At the HSE06+TS (on r²SCAN+rVV10's structures) level, GeSSe [P2₁/c] (scheme: MBD-FI, parts: layers) shows an E_exf (HSE06+TS) of 13.7 meV/Å^2.
According to r²SCAN+rVV10, OsSSb [P2₁] has a formation enthalpy of -0.28 eV per atom.
At the DFT (r2SCAN) level, O₇Pb₂Y₂ [Fd3̄m] shows a B0 of 158 GPa.
At the DFT (r2SCAN) level, Ac₃Bi₂Ga₃O₁₂ [Ia3̄d] shows a B0 of 130 GPa.
According to r²SCAN+rVV10, the (011̄2) Au₅In surface [R32] has a work function φ of 4.73 eV.
At the r²SCAN+rVV10 level, the (100) F₆H₃Ir surface [Im3̄] shows an ionization potential (IP) of 7.00 eV.
Experiment gives Ba2O8Si3 (P21/c) a density of 3.93 g/cm³. According to DFT (r2SCAN), Ba₂O₈Si₃ [P2₁] has a D_calc of 3.96 g/cm^3, an E_hull (compound itself excluded from the hull) of 0 meV/atom and an E_coh of 6.34 eV per atom.
At the r²SCAN+rVV10 level, AlBiO₃ [R3̄] shows a net magnetization of 0.00 Bohr magnetons per atom.
According to DFT (r2SCAN), Ni₅Sb₅Ti₄ [I4̄] has a D_calc of 7.21 g/cm^3, an E_hull (compound itself excluded from the hull) of -3 meV/atom, an E_coh of 4.52 eV per atom and a density of states at the Fermi level of 0.38 per eV per atom.
According to DFT (r2SCAN), the (101) Ca₃Ge₅Lu₂ surface [Pnma] has a work function φ of 3.30 eV.
According to DFT (r2SCAN), Ga₂Mg₃P₄ [P4̄2m] has a D_calc of 2.94 g/cm^3 and an E_coh of 3.18 eV per atom.
According to DFT (r2SCAN), Cl₅CuK₄ [C2/m] has a theoretical smallest direct gap of 3.90 eV.
According to hybrid DFT (HSE06), La₂O₄Zn [P4₂/ncm] has a theoretical Eg of 3.26 eV.
According to r²SCAN+U, scaled to measurement, AlBMgO₄ [Pnma] has an Eem(Mn²⁺) from r²SCAN+U of 1.82 eV.
At the DFT (r2SCAN) level, the (001) CaHNOSr₂ surface [Pnma] shows a depth of the valence band maximum below the vacuum level in semilocal DFT of 2.63 eV and an electron affinity (semilocal DFT) of 0.17 eV.
At the r²SCAN+rVV10 level, Pa2CCl [R-3m] shows a D_calc of 11.41 g/cm^3, an E_coh of 6.72 eV per atom and a density of states at the Fermi level of 0.96 per eV per atom.
At the DFT (r2SCAN) level, the (0001) ilmenite MgO₃Ti surface shows a depth of the valence band maximum below the vacuum level in semilocal DFT of 6.05 eV and an electron affinity (semilocal DFT) of 1.99 eV.
At the DFT (r2SCAN) level, the (100) surface of Mn2O3 [Pbcn] shows a work function φ of 5.53 eV.
According to r²SCAN+U, BaCoNi₃O₈ [R3̄m] has a cell volume per atom of 13.2 Å3/atom.
At the DFT (r2SCAN) level, Ti4Cd3ZnB7 [P-3m1] shows a weighted surface energy of the Wulff shape of 0.64 J/m2, a largest {hkl} Wulff area fraction of 82 %, a Wulff shape flatness of 9.05, an elongation of the Wulff shape of 1 and a degree of sphericity of the equilibrium crystal habit of 0.47.
At the r²SCAN+rVV10 level, Cd₂SSe [R3̄m] shows a net magnetization of 0.00 Bohr magnetons per atom.
According to r²SCAN+rVV10, Cu₂Ga₆Ti₃Zn [Cmmm] has a net magnetization of 0.00 Bohr magnetons per atom.
At the DFT (r2SCAN) level, Al₂BiIrPd₂ [P4/nmm] shows a cell volume per atom of 17.2 Å3/atom.
According to DD-r²SCANH with spin-orbit coupling, Ba₂BrP₇ [P2₁/m] has a theoretical Eg of 2.67 eV.